{"formula": "Mg4 Sn3 Zn1", "sg": "P4/mmm, #123", "case": "(110) surface plane, 9.1-Å-thick slab", "xc": "r2SCAN", "mean nearest-neighbour (NN) spacing [Å]": 2.960, "distance between the top and bottom atomic planes of the slab [Å]": 7.336, "shortest interatomic contact [Å]": 2.756}
{"formula": "Ta3Ti3In2", "sg": "I4mm", "xc": "PET-OMAD-S (machine-learned potential)", "highest phonon frequency at q = 0 for the cell used in the calculation [cm⁻¹]": 241.1, "ΔH_mix relative to Ti3In (P4/mmm) and Ta3In (P4/mmm) [meV atom⁻¹]": 73.74}
{"formula": "Ca2 I6 Mn1", "case": "cobalt-on-manganese substitution in a sheet, 1 of 4 replaced", "xc": "PBEsol", "cell spin magnetic moment [Bohr magnetons]": 18, "maximum local spin moment [Bohr magnetons]": 4.505}
{"formula": "full-Heusler ScAu2Al", "case": "neutral aluminum vacancy defect, 32-atom supercell, elemental reference states", "xc": "HSE06", "remark": "doubtful: it includes the strain energy of another functional's geometry", "formation energy [eV]": 2.0}
{"formula": "perovskite GdCrO3", "case": "(001) surface plane, 10.5-Å-thick slab", "xc": "r2SCAN", "remark": "not the ground state", "surface energy [J/m²]": 1.7}
{"formula": "CdZnS2", "sg": "Pmn21", "xc": "r2SCAN", "formation energy from the elements [eV atom⁻¹]": -0.9}
{"formula": "Ba3 Nb4 O15 Sr2", "sg": "P3m1, #156", "xc": "PBEsol", "me* [mₑ]": 0.86}
{"formula": "Ag1 B1 C4 N4", "sg": "P-43m, #215", "case": "phosphorus-on-nitrogen substitution, 1 of 16 replaced", "xc": "r2SCAN", "substitution energy [eV]": 1.5}
{"formula": "Au1 Ba1 S3 Sc1", "sg": "Cmcm, #63", "xc": "PET-MAD-S 1.6 (machine-learned potential)", "shear modulus (VRH average) [GPa]": 31.06, "VRH-averaged elastic modulus E [GPa]": 78.62, "Poisson's ratio (Voigt–Reuss–Hill average)": 0.266, "polycrystalline longitudinal sound velocity [km s⁻¹]": 4.101, "S-wave velocity of the polycrystalline material [km s⁻¹]": 2.317, "elastic Debye temperature θD [K]": 270.8}
{"formula": "La1 Pt4 Si4 Th1", "sg": "C2/m, #12", "xc": "BEEF-vdW", "DOS within ~0.4 eV of EF [states/eV per atom]": 0.565}
{"formula": "Ge2 Ni1 Sr2", "sg": "C2/m, #12", "case": "neutral strontium vacancy defect (8-fold site), supercell of 30 atoms", "xc": "HSE06", "DOS within ~0.4 eV of EF [states/eV per atom]": 0.493}
{"formula": "ordered PtS0.2Se0.8Te", "sg": "P3m1, #156", "case": "phosphorus-on-selenium substitution (site 4 of 4), 1 of 12 replaced", "xc": "r2SCAN", "remark": "doubtful: it includes the strain energy of another functional's geometry", "substitution energy [eV]": 0.3}
{"formula": "C1 Cr1 N1 Ti1", "sg": "P4mm, #99", "case": "(110) surface plane, 10.4-Å-thick slab", "xc": "HSE06", "remark": "doubtful", "vacuum work function [eV]": 3.8}
{"formula": "TaMoSe4", "sg": "Pmma", "case": "sheet, 1 layer", "xc": "HISS", "DOS within ~0.2 eV of EF [states/eV per atom]": 0.351}
{"formula": "In5P2AsSb2", "sg": "Imm2", "case": "(100) surface, 8.7 Å film", "xc": "HSE06", "theoretical band gap Eg [eV]": 1.6}
{"formula": "Cd1 Ga2 O6 Sn1", "sg": "C2/c, #15", "case": "indium-on-tin substitution, 1 of 4 replaced", "xc": "HISS", "theoretical width of the largest electronic gap close to EF [eV]": 3.113, "theoretical HOMO-LUMO energy gap ΔEHL [eV]": 0.227, "cell spin magnetic moment [Bohr magnetons]": 1, "maximum local spin moment [Bohr magnetons]": 0.359}
{"formula": "Al4 Ca2 Pd3 Pt3", "sg": "Cmmm, #65", "xc": "r2SCAN", "bulk modulus K [GPa]": 131}
{"formula": "RuIrCu", "case": "(101) film, about 10 Å thick", "xc": "r2SCAN", "DOS within ~0.2 eV of EF [states/eV per atom]": 0.935}
{"formula": "ordered Ta1.5Nb1.5GaN", "sg": "Cm, #8", "xc": "r2SCAN", "volume per atom [A^3/atom]": 14}
{"formula": "As1 Ga3 N1 Sb1", "sg": "Imm2, #44", "case": "(100) surface plane, 5.6-Å-thick slab", "xc": "HSE06", "EA [eV]": 4.5}
{"formula": "Mg4 O5 V1", "sg": "I4/m, #87", "xc": "optB88-vdW", "remark": "not the ground state", "me* [mₑ]": 0.35}
{"formula": "Mn3 Si2", "sg": "R-3m, #166", "xc": "LDA", "net spin moment [μB/atom]": 0.8}
{"formula": "N5 Ta4", "sg": "I4/m, #87", "case": "(100) surface plane, 10.2-Å-thick slab", "xc": "r2SCAN", "mean nearest-neighbour (NN) spacing [Å]": 2.046, "distance between the top and bottom atomic planes of the slab [Å]": 9.654, "shortest interatomic contact [Å]": 1.931}
{"formula": "Ge2Bi2S2Te3", "sg": "R3m", "xc": "HSE06", "remark": "doubtful: it includes the strain energy of another functional's geometry", "formation energy from the elements [eV atom⁻¹]": -0.1}
{"formula": "Ag3 K1 Te2", "sg": "C2/m, #12", "xc": "r2SCAN", "theoretical direct band gap [eV]": 0.649}
{"formula": "Al1 Si1 Y1", "sg": "I41md, #109", "case": "neutral yttrium vacancy defect, supercell of 30 atoms", "xc": "r2SCAN", "DOS within ~0.4 eV of EF [states/eV per atom]": 0.268}
{"formula": "La1 O4 Sr1", "sg": "Cm, #8", "case": "(010) surface plane, 4.1-Å-thick slab", "xc": "HSE06", "DOS within ~0.2 eV of EF [states/eV per atom]": 0.621}
{"formula": "Br1 I2 Li3", "sg": "Imm2, #44", "case": "(010) surface plane, 13.1-Å-thick slab", "xc": "MGGAC", "EA [eV]": 1.5}
{"formula": "ordered SrSe0.8Te0.2", "sg": "I4/m, #87", "case": "(100) surface plane, 14.9-Å-thick slab", "xc": "r2SCAN", "EA [eV]": 2.1}
{"formula": "Ti3Ni3GeSi2", "sg": "P-62m", "case": "(10-10) surface, 21.0 Å film", "xc": "HSEsol", "remark": "doubtful: it includes the strain energy of another functional's geometry", "surface energy [J/m²]": 3.0}
{"formula": "Pb4Hf2Ti2SeO11", "sg": "P1", "case": "close pair", "xc": "r2SCAN", "remark": "doubtful: two programs disagree under PBEsol", "E_int of the pair (< 0 for attraction) [eV]": -1.144}
{"formula": "Co1 Ni4 Pd3", "sg": "I4/mmm, #139", "case": "(100) surface plane, 3.7-Å-thick slab", "xc": "HSE06", "theoretical band gap Eg [eV]": 0.0}